With BLYP, we obtain for NbV2TiSe8 (Cmm2, No. 35) a magnetic moment of 0.22 μB per atom.

Calculations on AlTaHfC (P-6m2, No. 187) with TPSS yield a calculated band gap of 0.00 eV.